Calculated properties

Within transition-state theory on r2SCAN+rVV10, the etch step (*N)2(*NH)SiH + HF(g) + H2O(g) → (*N)2SiHF···*NH2 + H2O(g) (HF adding across the Si-N back bond (to *NH), with H2O as the proton's relay) on β-Si3N4(0001) with 6.0 Si-H and 6.0 NH per nm² (1.50 nm² cell) (remark: this method missed its lab check on barriers; a lower path may exist) is found to have a log10 of the rate constant in s⁻¹ for reaction from the adsorbed state at 25 °C of -6.3, a log10 of the rate constant in s⁻¹ for reaction from the adsorbed state at 250 °C of 1.1 and a log10 of the rate constant in s⁻¹ for reaction from the adsorbed state at 600 °C of 4.9.
The etch step (*Ge)GeCl3 + HF(g) + H2O(g) → *GeH + GeCl3F(g) + H2O(g) (HF breaking the last Ge-Ge back bond, with H2O as the proton's relay) on Ge(111), with one H on each top Ge atom (1.25 nm² cell) was studied in transition-state theory on rev-vdW-DF2//r2SCAN+rVV10 (remark: r2SCAN+rVV10 missed its lab check on barriers), where its log10 of the rate constant in s⁻¹ for reaction from the adsorbed state at 25 °C equals -25.8, its log10 of the rate constant in s⁻¹ for reaction from the adsorbed state at 250 °C equals -9.8 and its log10 of the rate constant in s⁻¹ for reaction from the adsorbed state at 600 °C equals -1.2.
The etch step (*O)Si(OH)3 + H2O(g) + H2O(g) → *OH + H2O(g) + Si(OH)4(g) (H2O breaking the last Si-O back bond, with a second H2O as the proton's relay; once the site has reacted with 2 H2O) on low quartz SiO2(10-10) with 7.6 vicinal silanols per square nanometre (1.31 nm² cell) was studied in transition-state theory on rev-vdW-DF2//r2SCAN+rVV10 (remark: r2SCAN+rVV10 missed its lab check on barriers; a higher saddle may lie on the way; other bonds change too; the products lie above the transition state), where its log10 of the rate constant in s⁻¹ for reaction from the adsorbed state at 25 °C equals -11.7, its log10 of the rate constant in s⁻¹ for reaction from the adsorbed state at 250 °C equals -1.8 and its log10 of the rate constant in s⁻¹ for reaction from the adsorbed state at 600 °C equals 3.5.